Relaxed structures from a DFT study of the Sb vacancy at the Sb core of the 30° Shockley partial in AlSb (F-43m)

They can include metastable forms and reference structures, such as a clean host or a free molecule. Learned potentials proposed many of the starting structures, and made any amorphous part.

The defect in the dipole's cell (Al288Sb287, charge -2, net moment 1 μB), relaxed in r2SCAN:
575
Lattice="23.3494 -21.4254 1.0394 22.1577 21.4254 -0.9375 0 0 17.4789" pbc="T T T"
Sb 13.611 10.222 -0.404
Al 16.148 11.116 -0.266
Al 31.3 11.207 -0.337
Sb 18.717 6.668 -0.217
Sb 26.315 6.682 -0.181
Al 21.247 7.555 -0.181
Al 28.828 7.586 -0.241
Sb 21.227 10.23 -0.192
Sb 28.802 10.261 -0.243
Al 23.753 11.125 -0.187
Sb 16.18 13.802 -0.236
Al 18.72 14.693 -0.156
Al 26.28 14.698 -0.181
Al 26.383 4.007 -0.122
Sb 23.76 13.797 -0.144
Sb 18.791 17.372 -0.061
Sb 26.312 17.361 -0.088
Al 23.992 0.434 0.033
Al 21.334 18.278 -0.033
Al 29.269 -3.121 0.25
Al 14.094 -3.135 0.287
Sb 31.913 -7.58 0.421
Al 11.618 -6.593 0.414
Sb 11.566 -3.914 0.351
Sb 34.463 -3.915 0.415
Al 34.443 -6.624 0.523
Sb 9.139 -7.56 0.637
Al 6.66 -3.139 0.778
Al 37.024 -3.065 0.911
Sb 6.708 -0.475 1.033
Al 4.272 0.463 1.03
Sb 44.903 -0.465 1.171
Al 42.405 0.445 1.235
Sb 4.639 3.116 1.328
Sb 37.192 -0.401 1.368
Al 7.257 3.873 1.382
Sb 7.265 6.59 1.49
Al 37.575 4.098 1.612
Sb 37.613 6.763 1.648
Al 9.8 7.496 1.688
Sb 12.438 3.05 1.839
Sb 35.069 3.269 1.806
Al 32.585 7.654 1.799
Sb 32.564 10.317 1.821
Al 12.342 11.149 1.756
Sb 10.22 -0.535 1.912
Sb 14.908 6.666 1.866
Sb 30.095 6.697 1.934
Sb 17.428 10.238 1.933
Al 14.948 3.983 1.953
Al 30.158 4.018 2
Sb 22.521 6.667 2.012
Al 17.439 7.557 1.956
Al 25.042 7.56 2.004
Sb 25.014 10.233 1.995
Al 19.961 11.126 1.991
Al 27.532 11.133 1.953
Sb 19.979 13.804 2.032
Sb 27.527 13.8 1.991
Sb 32.742 -0.451 2.117
Sb 20.06 3.108 2.056
Sb 27.654 3.112 2.065
Al 22.584 3.992 2.074
Al 22.509 14.699 2.051
Sb 22.564 17.375 2.148
Al 25.093 18.283 2.119
Sb 17.668 -0.45 2.234
Sb 25.3 -0.462 2.211
Al 12.653 0.39 2.211
Al 20.186 0.436 2.214
Al 27.81 0.437 2.176
Sb 20.403 -18.299 2.396
Al 22.93 -17.4 2.361
Sb 22.997 -14.722 2.442
Al 22.989 -6.692 2.442
Sb 22.926 -4.018 2.363
Al 17.848 -3.118 2.38
Al 25.448 -3.134 2.373
Al 17.971 -13.796 2.501
Al 25.531 -13.841 2.453
Sb 25.551 -11.16 2.482
Sb 17.972 -11.126 2.522
Al 28.089 -10.286 2.531
Al 20.492 -10.247 2.478
Sb 20.467 -7.574 2.453
Sb 28.077 -7.602 2.498
Al 15.4 -6.681 2.528
Sb 15.352 -4.019 2.471
Sb 30.566 -4.019 2.476
Al 33.09 -3.078 2.53
Al 12.907 -10.18 2.633
Sb 12.863 -7.497 2.619
Al 30.608 -6.7 2.579
Al 10.357 -3.091 2.595
Al 35.054 0.728 2.617
Sb 33.169 -11.218 2.686
Sb 35.714 -7.571 2.739
Al 7.88 -6.717 2.85
Sb 7.892 -4.069 2.923
Al 38.262 -6.708 2.978
Sb 38.323 -4.025 3.07
Al 40.887 -3.143 3.172
Sb 3.089 -0.46 3.242
Al 8.118 0.426 3.171
Al 0.598 0.448 3.308
Sb 41.149 -0.471 3.402
Al 38.653 0.409 3.504
Sb 8.484 3.066 3.641
Sb 38.797 3.115 3.748
Al 36.355 7.659 3.843
Al 11.067 3.883 3.949
Sb 11.073 6.594 3.92
Al 33.866 4.197 4.001
Sb 33.824 6.838 3.989
Al 13.603 7.538 4.026
Sb 13.611 10.238 3.971
Al 31.308 11.16 4.036
Al 28.83 7.578 4.126
Sb 28.797 10.248 4.126
Al 16.148 11.13 4.107
Sb 16.172 13.817 4.14
Sb 16.252 3.103 4.172
Sb 31.425 3.116 4.172
Al 18.78 3.991 4.229
Al 26.38 3.998 4.243
Sb 18.721 6.669 4.156
Sb 26.317 6.673 4.186
Al 21.249 7.556 4.192
Sb 21.229 10.233 4.178
Al 23.754 11.126 4.185
Sb 23.764 13.802 4.226
Al 18.713 14.698 4.22
Al 26.287 14.7 4.193
Al 31.52 0.417 4.325
Sb 23.869 3.104 4.267
Sb 18.771 17.377 4.323
Sb 26.331 17.375 4.283
Al 21.311 18.28 4.346
Sb 21.513 -0.457 4.387
Sb 29.021 -0.462 4.405
Al 16.371 0.432 4.412
Al 24.022 0.431 4.381
Sb 24.175 -18.297 4.541
Al 21.65 -3.128 4.536
Sb 13.844 -0.47 4.499
Al 19.147 -17.397 4.596
Al 26.722 -17.403 4.551
Sb 26.791 -14.725 4.644
Al 21.735 -13.827 4.634
Sb 24.26 -7.588 4.636
Al 19.197 -6.687 4.635
Sb 19.14 -4.016 4.558
Sb 26.732 -4.033 4.581
Al 29.256 -3.128 4.625
Sb 19.213 -14.716 4.669
Al 29.346 -13.877 4.698
Sb 29.37 -11.181 4.724
Sb 21.751 -11.148 4.66
Al 24.279 -10.266 4.661
Al 16.712 -10.242 4.716
Sb 16.684 -7.577 4.693
Al 26.791 -6.71 4.667
Al 14.072 -3.131 4.651
Sb 14.189 -11.103 4.786
Al 31.906 -10.277 4.844
Sb 31.919 -7.575 4.787
Al 11.614 -6.64 4.848
Sb 11.553 -3.954 4.844
Sb 34.483 -3.911 4.779
Al 34.451 -6.622 4.888
Sb 9.13 -7.605 5.013
Al 6.7 -3.16 5.15
Al 35.114 0.73 5.234
Al 37.067 -3.096 5.26
Sb 6.9 -0.483 5.364
Al 4.404 0.45 5.418
Sb 44.822 -0.463 5.573
Al 42.326 0.449 5.644
Sb 37.429 -0.466 5.716
Sb 4.63 3.125 5.7
Al 7.19 4.006 5.788
Al 37.599 4.109 5.95
Sb 7.247 6.685 5.879
Sb 37.615 6.777 6.013
Sb 35.112 3.25 6.131
Al 9.8 7.533 6.068
Al 12.344 11.166 6.13
Sb 12.396 3.038 6.221
Sb 14.896 6.654 6.24
Al 32.577 7.644 6.205
Sb 32.564 10.299 6.213
Al 14.938 3.967 6.325
Al 30.144 4.015 6.339
Sb 30.086 6.69 6.306
Al 17.433 7.551 6.326
Sb 17.425 10.233 6.301
Al 27.53 11.118 6.324
Sb 20.081 3.11 6.428
Sb 27.641 3.107 6.435
Al 22.599 3.995 6.445
Sb 22.528 6.669 6.382
Al 25.048 7.557 6.372
Sb 25.012 10.229 6.366
Al 19.959 11.121 6.361
Sb 19.98 13.799 6.399
Sb 27.517 13.785 6.367
Al 22.509 14.696 6.419
Sb 32.959 -0.389 6.47
Sb 22.564 17.372 6.51
Al 25.091 18.283 6.487
Sb 17.752 -0.459 6.558
Sb 25.266 -0.47 6.595
Al 20.249 0.438 6.557
Al 27.765 0.433 6.573
Al 22.915 -17.395 6.734
Sb 22.923 -4.023 6.736
Al 17.871 -3.129 6.736
Al 25.444 -3.141 6.747
Sb 20.385 -18.294 6.77
Sb 22.991 -14.717 6.814
Al 25.525 -13.828 6.828
Al 20.493 -10.249 6.85
Sb 20.464 -7.577 6.826
Al 22.986 -6.697 6.814
Sb 15.374 -4.037 6.807
Sb 30.59 -3.997 6.84
Al 12.654 0.408 6.758
Al 17.977 -13.797 6.869
Sb 17.973 -11.129 6.895
Sb 25.552 -11.149 6.852
Al 28.093 -10.278 6.9
Sb 28.087 -7.592 6.866
Al 15.42 -6.705 6.885
Al 30.621 -6.685 6.947
Al 33.121 -3.042 6.887
Al 12.93 -10.262 6.996
Sb 12.912 -7.606 6.975
Sb 33.17 -11.192 7.06
Sb 35.712 -7.558 7.114
Al 7.873 -6.757 7.226
Al 10.373 -3.265 7.169
Sb 7.863 -4.103 7.323
Al 38.259 -6.697 7.362
Sb 38.306 -4.013 7.47
Al 40.868 -3.129 7.559
Sb 3.101 -0.458 7.574
Al 0.614 0.453 7.644
Al 7.982 0.475 7.63
Sb 10.362 -0.655 7.804
Sb 41.059 -0.45 7.831
Al 38.553 0.487 7.965
Sb 8.46 3.106 7.991
Sb 38.781 3.167 8.131
Al 36.355 7.647 8.226
Al 11.06 3.905 8.34
Al 33.863 4.074 8.348
Sb 11.067 6.61 8.293
Sb 13.611 10.241 8.34
Sb 33.848 6.746 8.356
Al 13.603 7.543 8.399
Al 31.295 11.156 8.41
Sb 16.275 3.105 8.537
Sb 31.388 3.14 8.533
Sb 18.729 6.678 8.525
Al 28.823 7.564 8.501
Sb 21.23 10.236 8.549
Sb 28.791 10.234 8.499
Al 16.152 11.126 8.477
Sb 16.183 13.811 8.507
Al 31.602 0.475 8.614
Sb 23.87 3.102 8.644
Al 18.795 4.004 8.594
Al 26.382 3.998 8.618
Sb 26.309 6.671 8.56
Al 21.256 7.561 8.562
Al 23.755 11.125 8.556
Sb 23.757 13.799 8.598
Al 18.723 14.698 8.587
Al 26.279 14.693 8.567
Sb 29.094 -0.454 8.74
Sb 18.792 17.376 8.683
Sb 26.304 17.364 8.655
Al 21.335 18.281 8.717
Sb 14.114 -0.498 8.824
Sb 21.495 -0.458 8.775
Al 16.567 0.444 8.756
Al 24.002 0.429 8.766
Sb 24.169 -18.293 8.909
Al 26.711 -17.398 8.928
Sb 19.134 -4.019 8.934
Al 21.645 -3.13 8.908
Al 19.149 -17.39 8.979
Sb 19.212 -14.711 9.045
Sb 26.787 -14.719 9.014
Al 21.737 -13.825 9.01
Sb 21.755 -11.147 9.033
Al 24.284 -10.265 9.038
Sb 24.266 -7.586 9.007
Al 19.192 -6.691 9.01
Al 26.799 -6.711 9.039
Sb 26.742 -4.03 8.951
Al 14.143 -3.177 9.01
Al 29.269 -3.124 8.988
Al 29.331 -13.845 9.099
Sb 29.363 -11.159 9.109
Al 16.704 -10.25 9.09
Sb 16.678 -7.584 9.071
Sb 14.177 -11.106 9.195
Al 31.905 -10.272 9.224
Sb 31.913 -7.572 9.163
Al 11.687 -6.847 9.223
Sb 11.708 -4.224 9.223
Sb 34.464 -3.911 9.156
Al 34.444 -6.619 9.265
Sb 9.138 -7.621 9.386
Al 6.658 -3.158 9.535
Al 37.025 -3.062 9.651
Sb 6.709 -0.473 9.752
Al 4.261 0.467 9.821
Sb 44.904 -0.464 9.94
Al 42.405 0.446 9.989
Sb 37.191 -0.398 10.106
Sb 4.612 3.129 10.075
Al 7.186 3.985 10.177
Sb 7.243 6.668 10.259
Al 37.575 4.099 10.355
Sb 37.612 6.764 10.395
Sb 35.068 3.27 10.548
Al 9.799 7.515 10.457
Al 32.583 7.647 10.548
Al 12.343 11.156 10.504
Sb 12.438 3.055 10.575
Sb 14.909 6.669 10.606
Sb 32.564 10.308 10.579
Sb 10.444 -0.673 10.732
Al 14.96 3.987 10.687
Al 30.157 4.015 10.743
Sb 30.094 6.693 10.68
Al 17.442 7.56 10.696
Al 25.046 7.562 10.746
Sb 17.429 10.241 10.675
Sb 25.016 10.234 10.738
Al 19.963 11.128 10.733
Al 27.534 11.129 10.694
Sb 27.53 13.796 10.733
Sb 20.072 3.11 10.803
Sb 27.653 3.11 10.807
Al 22.593 3.997 10.817
Sb 22.526 6.671 10.755
Sb 19.982 13.807 10.774
Al 22.514 14.701 10.797
Sb 32.739 -0.45 10.858
Al 27.808 0.435 10.917
Sb 22.575 17.376 10.892
Al 25.108 18.284 10.879
Sb 17.748 -0.459 10.991
Sb 25.299 -0.463 10.953
Al 12.841 0.42 10.958
Al 20.244 0.439 10.96
Sb 20.402 -18.296 11.141
Al 22.929 -17.398 11.115
Sb 22.927 -4.018 11.106
Al 17.876 -3.13 11.12
Al 25.45 -3.136 11.114
Sb 22.996 -14.72 11.189
Al 17.971 -13.797 11.244
Al 25.531 -13.84 11.211
Sb 25.551 -11.16 11.23
Al 20.493 -10.248 11.22
Sb 20.468 -7.575 11.196
Sb 28.076 -7.605 11.248
Al 22.99 -6.693 11.183
Sb 15.384 -4.045 11.203
Sb 30.563 -4.018 11.218
Sb 17.972 -11.127 11.268
Al 28.09 -10.29 11.294
Al 15.416 -6.707 11.267
Al 30.606 -6.7 11.323
Al 33.088 -3.078 11.271
Sb 33.169 -11.205 11.437
Al 12.924 -10.233 11.418
Al 10.435 -3.279 11.366
Al 35.052 0.729 11.357
Sb 12.899 -7.568 11.462
Sb 35.714 -7.566 11.482
Al 7.885 -6.732 11.59
Al 38.263 -6.706 11.721
Sb 7.907 -4.081 11.663
Sb 38.322 -4.023 11.812
Al 8.178 0.393 11.846
Al 40.886 -3.144 11.915
Sb 3.131 -0.466 12.037
Sb 41.141 -0.472 12.147
Al 0.629 0.444 12.072
Al 38.648 0.409 12.246
Sb 8.508 3.036 12.328
Sb 38.797 3.114 12.49
Al 36.359 7.649 12.602
Al 11.086 3.835 12.733
Al 33.866 4.196 12.744
Sb 11.077 6.56 12.666
Sb 33.825 6.837 12.737
Sb 13.609 10.223 12.713
Al 13.598 7.519 12.774
Al 16.144 11.122 12.85
Al 31.312 11.198 12.785
Sb 16.249 3.099 12.911
Sb 31.424 3.116 12.915
Sb 18.721 6.67 12.896
Sb 26.323 6.682 12.928
Al 21.251 7.56 12.934
Al 28.835 7.593 12.869
Sb 21.233 10.236 12.92
Sb 28.806 10.267 12.87
Al 23.76 11.133 12.928
Sb 16.17 13.81 12.881
Al 26.304 14.714 12.939
Sb 23.874 3.109 13.011
Al 18.777 3.995 12.97
Al 26.385 4.006 12.986
Sb 23.778 13.808 12.968
Al 18.711 14.694 12.962
Sb 26.378 17.384 13.024
Sb 21.526 -0.454 13.15
Sb 29.018 -0.462 13.148
Al 16.431 0.436 13.143
Al 24.031 0.436 13.13
Al 31.517 0.417 13.067
Sb 18.772 17.372 13.063
Al 21.313 18.275 13.087
Sb 13.937 -0.483 13.228
Sb 24.184 -18.299 13.292
Al 19.146 -17.396 13.341
Al 26.735 -17.417 13.328
Sb 19.145 -4.015 13.311
Sb 26.73 -4.031 13.325
Al 14.066 -3.145 13.348
Al 21.654 -3.126 13.281
Sb 19.212 -14.715 13.413
Sb 26.796 -14.737 13.4
Al 21.734 -13.825 13.379
Sb 21.75 -11.147 13.404
Al 24.277 -10.264 13.407
Sb 16.689 -7.571 13.449
Sb 24.259 -7.587 13.379
Al 19.202 -6.686 13.381
Al 26.79 -6.708 13.413
Al 29.254 -3.126 13.367
Al 29.353 -13.899 13.507
Sb 29.372 -11.197 13.493
Al 16.715 -10.236 13.464
Sb 31.916 -7.576 13.532
Sb 34.48 -3.913 13.52
Sb 14.2 -11.117 13.57
Al 31.904 -10.278 13.597
Al 34.449 -6.623 13.631
Al 11.606 -6.548 13.625
Sb 11.528 -3.84 13.713
Sb 9.138 -7.558 13.772
Al 6.754 -3.121 13.913
Al 37.063 -3.099 14
Al 35.111 0.728 13.973
Sb 7.145 -0.487 14.173
Al 4.584 0.401 14.176
Sb 44.819 -0.467 14.312
Al 42.325 0.449 14.383
Sb 4.684 3.084 14.448
Sb 37.423 -0.469 14.457
Al 7.289 3.823 14.602
Sb 7.285 6.554 14.648
Al 37.601 4.101 14.694
Sb 37.621 6.766 14.763
Al 9.806 7.499 14.815
Sb 35.112 3.247 14.872
Al 32.578 7.662 14.947
Al 12.34 11.152 14.87
Sb 12.322 2.78 14.965
Sb 14.863 6.573 14.975
Sb 30.09 6.701 15.047
Sb 17.41 10.202 15.04
Sb 32.564 10.321 14.955
Al 14.845 3.852 15.057
Al 30.147 4.023 15.08
Sb 22.536 6.68 15.122
Al 17.4 7.51 15.064
Al 25.058 7.579 15.112
Sb 25.037 10.257 15.105
Al 19.946 11.105 15.1
Al 27.557 11.176 15.064
Sb 19.976 13.787 15.138
Sb 27.578 13.856 15.106
Sb 32.957 -0.39 15.21
Sb 20.078 3.114 15.169
Sb 27.645 3.113 15.177
Al 22.598 4.003 15.185
Al 22.507 14.69 15.157
Sb 22.573 17.366 15.245
Al 25.106 18.273 15.219
Sb 17.734 -0.453 15.326
Sb 25.268 -0.464 15.345
Al 20.235 0.443 15.311
Al 27.767 0.438 15.318
Al 12.323 -0.039 15.369
Sb 20.388 -18.296 15.512
Al 22.919 -17.399 15.481
Sb 22.922 -4.018 15.483
Al 17.851 -3.124 15.478
Al 25.442 -3.135 15.489
Sb 22.991 -14.72 15.556
Al 17.977 -13.792 15.612
Al 25.525 -13.833 15.575
Sb 25.552 -11.153 15.595
Sb 17.974 -11.123 15.641
Al 20.493 -10.244 15.593
Sb 20.464 -7.572 15.572
Sb 28.086 -7.593 15.611
Al 15.412 -6.667 15.628
Al 22.985 -6.692 15.557
Sb 15.348 -4.004 15.553
Sb 30.589 -3.997 15.581
Al 33.12 -3.043 15.628
Al 28.092 -10.279 15.653
Al 12.919 -10.211 15.749
Sb 12.896 -7.542 15.738
Al 30.619 -6.684 15.689
Sb 33.169 -11.217 15.8
Sb 35.709 -7.569 15.853
Al 10.439 -2.268 15.884
Al 7.927 -6.579 15.973
Al 38.255 -6.703 16.101
Sb 8.06 -3.896 16.074
Sb 38.303 -4.018 16.208
Al 40.865 -3.135 16.295
Sb 3.133 -0.471 16.269
Al 0.643 0.448 16.359
Sb 41.053 -0.456 16.565
Al 8.667 -0.086 16.68
Al 38.55 0.482 16.703
Sb 8.601 2.776 16.77
Sb 38.782 3.159 16.872
Sb 11.081 6.56 17.02
Al 36.354 7.655 16.963
Al 11.075 3.841 17.06
Al 33.865 4.076 17.086
Sb 33.85 6.75 17.091
Al 13.601 7.519 17.129
Sb 16.242 3.096 17.27
Sb 31.39 3.143 17.271
Al 18.768 3.992 17.328
Al 31.605 0.477 17.354
Sb 23.87 3.108 17.382
Sb 13.946 -0.488 17.528
Sb 21.481 -0.453 17.526
Sb 29.098 -0.451 17.481
Al 16.427 0.433 17.476
Sb 24.19 -18.299 17.644
Al 19.147 -17.391 17.716
Al 26.741 -17.419 17.658
Sb 26.798 -14.737 17.747
Al 21.735 -13.824 17.748
Sb 24.266 -7.584 17.746
Sb 19.12 -4.008 17.677
Sb 26.742 -4.024 17.69
Al 21.634 -3.125 17.65
Sb 19.212 -14.712 17.784
Al 29.355 -13.89 17.828
Sb 29.371 -11.192 17.842
Sb 21.755 -11.146 17.772
Al 24.281 -10.262 17.775
Al 16.701 -10.231 17.83
Sb 16.669 -7.563 17.813
Al 19.186 -6.68 17.752
Al 26.797 -6.703 17.777
Sb 14.177 -11.096 17.924
Al 31.904 -10.282 17.958
